## SmSeO3Cl [Pnma], (010) surface, 3.6 Å film
DFT (PBEsol) results
E_vac − E_CBM: 6.04 eV

## WSSe [Pm, #6], isolated sheet, N = 4 layers
r2SCAN+D3(BJ) results
remark: doubtful
E_vac − E_CBM: 4.02 eV

## (100) BaMgY₂O₅ surface [Immm, #71], 5.6 Å thick layer
r2SCAN meta-GGA results
E_vac − E_CBM: 1.50 eV

## GeO2 [Pnma], (100) surface, 9.7 Å film
r2SCAN meta-GGA results
E_vac − E_CBM: 4.08 eV